{"formula": "CuAgAl2Te4", "sg": "I-4", "xc": "optB88-vdW", "energy relative to the composition-weighted average of AgAlTe2 and CuAlTe2 in their I-42d forms [meV/atom]": 5.729}